Relaxed structures from a DFT study of B on C's site next to S on C's site in C (Fd-3m)

They can include metastable forms, forms that only their symmetry keeps from distorting, and reference structures, such as a clean host or a free molecule. Many lattices were held, and may come from another functional. Learned potentials proposed many of the starting structures, and made any amorphous part.

A supercell with the defect (1 B, 214 C and 1 S atoms, charge +1), relaxed in r2SCAN:
216
Lattice="0 0 10.6793 0 -10.6793 0 10.6793 0 0" pbc="T T T"
C 0.442 -10.235 0.444
C 4.007 -10.234 0.444
C 7.566 -10.236 0.444
C 2.225 -8.461 0.445
C 5.798 -8.468 0.445
C 9.336 -8.463 0.445
C 0.415 -6.706 0.45
C 4.052 -6.722 0.413
C 7.564 -6.677 0.444
C 5.792 -4.895 0.445
C 9.335 -4.895 0.445
C 0.411 -3.081 0.443
C 4.036 -3.085 0.45
C 7.565 -3.112 0.444
C 2.225 -1.326 0.445
C 5.793 -1.326 0.445
C 9.335 -1.326 0.444
S 2.233 -4.903 0.454
C 6.68 -9.35 1.334
C 10.227 -9.35 1.337
C 3.116 -9.347 1.336
C 1.325 -7.585 1.345
C 4.916 -7.586 1.33
C 8.451 -7.567 1.335
C 6.677 -5.786 1.336
C 10.22 -5.786 1.336
C 4.915 -3.995 1.345
C 8.45 -4.002 1.337
C 3.116 -2.211 1.337
C 6.68 -2.218 1.337
C 10.214 -2.205 1.339
C 1.333 -0.44 1.337
C 4.897 -0.441 1.335
C 8.451 -0.441 1.336
B 3.228 -5.898 1.448
C 1.243 -3.913 1.414
C 2.224 -10.234 2.227
C 5.787 -10.234 2.226
C 9.34 -10.235 2.226
C 0.434 -8.466 2.226
C 4.007 -8.461 2.227
C 7.565 -8.457 2.226
C 5.791 -6.677 2.227
C 9.338 -6.679 2.228
C 7.564 -4.894 2.227
C 5.796 -3.104 2.226
C 9.335 -3.11 2.229
C 0.44 -1.325 2.229
C 4.009 -1.328 2.229
C 7.565 -1.331 2.226
C 2.194 -6.722 2.272
C 0.415 -4.899 2.256
C 4.052 -4.863 2.272
C 2.23 -3.084 2.256
C 1.332 -9.349 3.119
C 4.896 -9.346 3.116
C 8.453 -9.345 3.116
C 3.109 -7.586 3.137
C 6.676 -7.566 3.116
C 10.23 -7.568 3.118
C 1.325 -5.795 3.135
C 4.916 -5.779 3.137
C 8.451 -5.785 3.118
C 3.125 -3.995 3.135
C 6.679 -4.002 3.119
C 10.217 -4 3.131
C 1.33 -2.207 3.131
C 4.898 -2.22 3.118
C 8.451 -2.221 3.118
C 3.115 -0.441 3.118
C 6.675 -0.443 3.116
C 10.23 -0.441 3.118
C 0.443 -10.235 4.007
C 4.006 -10.234 4.007
C 7.564 -10.234 4.005
C 2.225 -8.468 4.018
C 5.785 -8.455 4.005
C 9.342 -8.456 4.006
C 0.434 -6.676 4.016
C 4.007 -6.677 4.011
C 7.565 -6.676 4.007
C 2.225 -4.895 4.011
C 5.798 -4.895 4.018
C 9.336 -4.895 4.013
C 0.441 -3.111 4.013
C 4.007 -3.104 4.016
C 7.565 -3.112 4.007
C 2.225 -1.326 4.013
C 5.786 -1.332 4.006
C 9.343 -1.333 4.006
C 3.114 -9.35 4.901
C 6.674 -9.344 4.895
C 10.232 -9.345 4.895
C 1.332 -7.568 4.899
C 4.896 -7.566 4.896
C 8.453 -7.566 4.895
C 3.116 -5.786 4.897
C 6.68 -5.784 4.901
C 10.227 -5.786 4.901
C 1.334 -4.004 4.898
C 4.899 -4.002 4.899
C 8.451 -4.003 4.898
C 3.116 -2.218 4.901
C 6.675 -2.223 4.895
C 10.231 -2.222 4.898
C 1.333 -0.442 4.898
C 4.896 -0.443 4.895
C 8.453 -0.444 4.895
C 2.225 -10.236 5.786
C 5.785 -10.234 5.784
C 9.343 -10.234 5.784
C 0.443 -8.457 5.784
C 4.006 -8.457 5.784
C 7.564 -8.455 5.784
C 2.225 -6.677 5.784
C 5.787 -6.676 5.784
C 9.34 -6.676 5.785
C 0.442 -4.895 5.785
C 4.007 -4.894 5.784
C 7.566 -4.895 5.786
C 2.225 -3.112 5.785
C 5.787 -3.112 5.784
C 9.342 -3.113 5.785
C 0.443 -1.333 5.785
C 4.006 -1.331 5.785
C 7.564 -1.334 5.784
C 1.333 -9.348 6.671
C 4.896 -9.345 6.673
C 8.453 -9.345 6.673
C 3.115 -7.567 6.671
C 6.675 -7.566 6.673
C 10.23 -7.568 6.671
C 1.333 -5.786 6.67
C 4.898 -5.785 6.671
C 8.451 -5.785 6.671
C 3.117 -4.002 6.67
C 6.678 -4.003 6.671
C 10.231 -4.004 6.672
C 1.334 -2.222 6.672
C 4.898 -2.221 6.671
C 8.454 -2.223 6.674
C 3.116 -0.442 6.671
C 6.675 -0.444 6.673
C 10.233 -0.444 6.674
C 0.443 -10.235 7.562
C 4.006 -10.235 7.56
C 7.565 -10.234 7.563
C 2.225 -8.463 7.555
C 5.786 -8.456 7.561
C 9.343 -8.456 7.562
C 0.441 -6.678 7.555
C 4.009 -6.679 7.558
C 7.566 -6.676 7.56
C 2.225 -4.895 7.555
C 5.793 -4.895 7.555
C 9.335 -4.895 7.555
C 0.441 -3.111 7.558
C 4.009 -3.11 7.555
C 7.565 -3.113 7.562
C 2.225 -1.326 7.555
C 5.786 -1.333 7.562
C 9.343 -1.334 7.563
C 3.117 -9.35 8.447
C 1.33 -7.581 8.437
C 4.898 -7.568 8.45
C 3.117 -5.786 8.44
C 6.681 -5.786 8.447
C 10.215 -5.788 8.435
C 1.333 -4.003 8.439
C 4.911 -4 8.437
C 3.118 -2.205 8.435
C 6.675 -9.345 8.452
C 10.231 -9.347 8.451
C 8.451 -7.568 8.45
C 8.451 -4.004 8.451
C 6.678 -2.222 8.451
C 10.232 -2.223 8.452
C 1.334 -0.442 8.451
C 4.898 -0.441 8.45
C 8.454 -0.444 8.453
C 2.225 -10.235 9.341
C 5.787 -10.235 9.342
C 9.342 -10.235 9.342
C 0.442 -8.463 9.341
C 4.007 -8.466 9.333
C 7.565 -8.457 9.342
C 2.23 -6.706 9.314
C 5.797 -6.676 9.333
C 9.335 -6.678 9.34
C 0.412 -4.893 9.311
C 4.036 -4.9 9.314
C 7.565 -4.895 9.341
C 2.223 -3.081 9.311
C 5.793 -3.111 9.341
C 9.339 -3.111 9.34
C 0.441 -1.329 9.34
C 4.009 -1.326 9.339
C 7.565 -1.333 9.342
C 1.244 -5.864 10.143
C 3.194 -3.914 10.143
C 1.334 -9.348 10.233
C 4.899 -9.349 10.232
C 8.451 -9.348 10.233
C 3.125 -7.585 10.225
C 6.679 -7.568 10.232
C 10.217 -7.581 10.23
C 4.915 -5.795 10.225
C 8.45 -5.786 10.232
C 6.678 -4.003 10.233
C 10.219 -4.002 10.232
C 1.333 -2.21 10.232
C 4.911 -2.207 10.23
C 8.451 -2.221 10.233
C 3.116 -0.44 10.232
C 6.678 -0.442 10.233
C 10.231 -0.442 10.233
